Simulation summary

According to r2SCAN meta-GGA, Na2CuTaS4 (I-42m) has a hole mass (harmonic mean over directions) of 1.775 m_e.

At the SCAN+rVV10 level, I3 In2 Na1 (Immm, orthorhombic) (-4.5% biaxial strain in the (010) plane) shows a theoretical smallest direct gap of 1.837 eV.